DFT results

PBE run on hexagonal Al₃Hf₂C₄ (P6₃/mmc) finished: net magnetic moment = 0.0 μB/atom
r2SCAN run on C15 Ir₂Y (Fd-3m) finished: net magnetic moment = 0.0 μB/atom
r2SCAN run on hexagonal OsZrB (P-62m) finished: net magnetic moment = 0.0 μB/atom
PBE run on cubic Ga₂Co₃Fe₃ (Im-3m) finished: net magnetic moment = 1.4 μB/atom
r2SCAN run on cubic Al₄MgGd (F-43m) finished: net magnetic moment = 1.4 μB/atom
r2SCAN+U run on triclinic V₃Cr₇O₁₆ (P1) (remark: the magnetic order is undecided) finished: net magnetic moment = 0.3 μB/atom
PBE run on cubic Bi₄Rh₃Th₃ (I-43d) finished: net magnetic moment = 0.0 μB/atom
r2SCAN run on tetragonal TcV₂Si (P4₁22) finished: net magnetic moment = 0.0 μB/atom
r2SCAN run on orthorhombic CoK₂O₂ (Ibam) finished: net magnetic moment = 0.0 μB/atom
r2SCAN+rVV10 run on rhombohedral RuFe₂LiO₆ (R3) finished: net magnetic moment = 0.3 μB/atom
r2SCAN+U+rVV10 run on Na2Mn5Cl12 (P2/m) (remark: the magnetic order is undecided) finished: net magnetic moment = 1.3 μB/atom
r2SCAN run on orthorhombic Sn₂HfO₆ (Pnnm) finished: net magnetic moment = 0.0 μB/atom